Simulation summary

Task: estimate the r2SCAN with HSE06 band edges result for Cd on Si's site in zinc-blende GeSi (F-43m) (remark: a charge may not be stable; unreliable, as a larger cell changes the relaxation energy greatly).
Answer: Franck–Condon shift for hole capture at charge -2 0.13 eV and average vibrational quantum for hole capture by a center of charge -2 34 meV

Q: What does r²SCAN give for Si at the Hf position neighboring C at the O position in baddeleyite-type HfO2 (3-fold Hf-coordinated O site, mean distance 2.08 Å, total magnetic moment 1 μB for q = +3 and 0 μB for q = +2) (remark: it has rearranged away from the named sites; such values missed their lab check)?
A: The structural relaxation energy of the q = +3 state from the atomic positions of the q = +2 state is 1.38 eV, the electron–phonon coupling strength (Huang–Rhys factor) in charge state +3, from the geometry of charge state +2 is 34, the effective phonon energy ħΩ in charge state +3, along the +3/+2 configuration coordinate is 36 meV, the structural relaxation energy of the q = +2 state from the atomic positions of the q = +3 state is 1.30 eV, the electron–phonon coupling strength (Huang–Rhys factor) in charge state +2, from the geometry of charge state +3 is 31 and the effective phonon energy ħΩ in charge state +2, along the +3/+2 configuration coordinate is 37 meV.

Task: estimate the DD-r2SCAN result for an O-site vacancy neighboring Ti at the Ga position in beta-Ga2O3 (C2/m) (CN(Ga site) = 6 O at 2.00 Å on average, CN(O site) = 4 Ga at 2.01 Å on average, total moment 0 μ_B in the +3 charge state and 1 μ_B in the +2 charge state) (remark: one charge is never the lowest (negative U); the pair isn't bound at some charges; such values missed their lab check).
Answer: structural relaxation energy of the q = +3 state from the atomic positions of the q = +2 state 1.14 eV, electron–phonon coupling strength (Huang–Rhys factor) in charge state +3, from the geometry of charge state +2 20, effective phonon energy ħΩ in charge state +3, along the +3/+2 configuration coordinate 51 meV, structural relaxation energy of the q = +2 state from the atomic positions of the q = +3 state 1.18 eV, electron–phonon coupling strength (Huang–Rhys factor) in charge state +2, from the geometry of charge state +3 21 and effective phonon energy ħΩ in charge state +2, along the +3/+2 configuration coordinate 50 meV

Q: What does DD-r2SCAN give for La on Zr's site next to a vacancy of O in HfZrO4 (Pc) (on the O site with 1 Hf + 2 Zr neighbours at a mean 2.11 Å, net spin 0 μB at charge +1 and 1 μB at charge 0) (remark: such values missed their lab check)?
A: The structural relaxation energy of the q = +1 state from the atomic positions of the q = 0 state is 1.13 eV, the electron–phonon coupling strength (Huang–Rhys factor) in charge state +1, from the geometry of charge state 0 is 33, the effective phonon energy ħΩ in charge state +1, along the +1/0 configuration coordinate is 28 meV, the structural relaxation energy of the q = 0 state from the atomic positions of the q = +1 state is 1.17 eV, the electron–phonon coupling strength (Huang–Rhys factor) in charge state 0, from the geometry of charge state +1 is 33 and the effective phonon energy ħΩ in charge state 0, along the +1/0 configuration coordinate is 30 meV.

Task: estimate the DD-r2SCAN result for N at the O position in hexagonal La2O3 (P-3m1) (spin-polarized, total moment 1 μB at charge state 0 and 0 μB at charge state -1) (remark: such values missed their lab check).
Answer: structural relaxation energy of the q = 0 state from the atomic positions of the q = -1 state 0.88 eV, electron–phonon coupling strength (Huang–Rhys factor) in charge state 0, from the geometry of charge state -1 28, effective phonon energy ħΩ in charge state 0, along the 0/-1 configuration coordinate 25 meV, structural relaxation energy of the q = -1 state from the atomic positions of the q = 0 state 0.90 eV, electron–phonon coupling strength (Huang–Rhys factor) in charge state -1, from the geometry of charge state 0 28 and effective phonon energy ħΩ in charge state -1, along the 0/-1 configuration coordinate 25 meV

Task: estimate the r²SCAN result for Ta at the Al position in α-Al2O3 (spin-polarized, total moment 0 μB at charge state +2 and 1 μB at charge state +1) (remark: such values missed their lab check).
Answer: structural relaxation energy of the q = +2 state from the atomic positions of the q = +1 state 1.19 eV, electron–phonon coupling strength (Huang–Rhys factor) in charge state +2, from the geometry of charge state +1 15, effective phonon energy ħΩ in charge state +2, along the +2/+1 configuration coordinate 68 meV, structural relaxation energy of the q = +1 state from the atomic positions of the q = +2 state 1.20 eV, electron–phonon coupling strength (Huang–Rhys factor) in charge state +1, from the geometry of charge state +2 16 and effective phonon energy ħΩ in charge state +1, along the +2/+1 configuration coordinate 67 meV

Task: estimate the HSE06 result for Sn at the P position in zinc-blende BP (F-43m) (remark: unreliable, as a larger cell changes the relaxation energy greatly; not checked against measurements).
Answer: reorganization energy for electron capture by the q = 0 defect 0.18 eV

Q: What does r²SCAN give for P at the Si position neighboring Ge at the Si position in β-Si3N4 (μ_tot(q = 0) = 1 μB, μ_tot(q = -1) = 0 μB, q = -1 in a metastable atomic configuration) (remark: one charge is never the lowest (negative U); such values missed their lab check)?
A: The structural relaxation energy of the q = 0 state from the atomic positions of the q = -1 state is 1.69 eV, the electron–phonon coupling strength (Huang–Rhys factor) in charge state 0, from the geometry of charge state -1 is 43, the effective phonon energy ħΩ in charge state 0, along the 0/-1 configuration coordinate is 36 meV, the structural relaxation energy of the q = -1 state from the atomic positions of the q = 0 state is 1.26 eV, the electron–phonon coupling strength (Huang–Rhys factor) in charge state -1, from the geometry of charge state 0 is 31 and the effective phonon energy ħΩ in charge state -1, along the 0/-1 configuration coordinate is 36 meV.